Simulation summary

MS-PBEl gives N on the O site (site 2 of 2) in Cs4O5At [I4, #79] (substituted fraction x = 1/15) (remark: doubtful: it includes the strain energy of another functional's geometry) a substitution energy of 4.3 eV.
N12 gives a neutral missing Ir atom (4-fold site) in Mg2Ir5CoB2 [P4/mbm, #127] (40-atom supercell, elemental reference states) (remark: doubtful: it includes the strain energy of another functional's geometry) a defect formation energy of 2.5 eV.
DFT (r2SCAN) gives a neutral O vacancy (next to 2 Bi) in Ba3FeBi2O9 [P-3m1] (30-atom cell, from the pure elements) a defect formation energy of 1.9 eV.
r2SCAN+SOC gives Al substituting for Mg (next to 3 Ca, 1 Mg and 12 Zn) in CaMg3Zn8 [Cm] (1 in 9) a density of states within about 0.4 eV of the Fermi level of 0.286 states/eV per atom.
PET-MAD-S 1.6 (machine-learned potential) predicts that a (001)-oriented surface of NaCuZrTe3 [Pnma, #62] (slab thickness = 10.8 Å) has a surface energy of 0.3 J/m².
DFT (PBEsol) predicts that a (11-20) film of BaCdOS (about 8 Å thick (on the ordered crystal's own axes), with Pb for the outermost Ba) has an electron affinity of 3.1 eV.
r2SCAN+D3(BJ) predicts that As on the S site (site 4 of 4) in W3MoS4Se2Te2 [P3m1, #156] (substituted fraction x = 1/16) has a substitution energy of 1.7 eV.
DFT (r2SCAN) gives NbW2MoCo8 [P-4m2, #115] a density of states within about 0.4 eV of the Fermi level of 1.038 states/eV per atom, a spin polarisation near the Fermi level of -23.18 % and a largest spin moment on one atom of 1.886 μB.
HISS predicts that the (110) surface of IrCoPtAl [P4mm] (5.9 Å film) has a net moment of 0.7 μB per atom.
DFT (r2SCAN) predicts that Sb substituting for Hf in NaLaHf2O6 [Imm2] (1 in 8) (remark: doubtful: the moment doesn't fit the electron count, so bands are partly filled on this k-mesh) has a calculated widest gap near the Fermi level of 2.776 eV and a calculated gap between filled and empty levels of 0.000 eV.
PET-OMAD-S (machine-learned potential) gives a (11-20)-oriented surface of La3BiS2 [P-3m1, #164] (slab thickness = 8.6 Å) a surface energy of 0.7 J/m².
DFT (PBEsol) predicts that B on the C site (next to 4 Ge) in SnGe5C2 [Cm, #8] (substituted fraction x = 1/8) (remark: doubtful: it relaxed to a cell whose proportions differ from the given one's by over 8%) has a density of states within about 0.4 eV of the Fermi level of 0.081 states/eV per atom.
DFT-LDA predicts that Pt5AlSi [P4/mmm, #123] has a density of states within about 0.4 eV of the Fermi level of 0.453 states/eV per atom.
vdW-DF3-opt1 predicts that TaAlCu4 [F-43m] has a density of states within about 0.4 eV of the Fermi level of 0.717 states/eV per atom.
hybrid DFT (HSE06) gives NaCuHgGeS4 [C2, #5] an energy of mixing from Na2HgGeS4 and Cu2HgGeS4 in the I-42m structure of 19.12 meV/atom.
r2SCAN+SOC predicts that BaPdZn2 [Cmcm, #63] has a density of states within about 0.2 eV of the Fermi level of 0.456 states/eV per atom.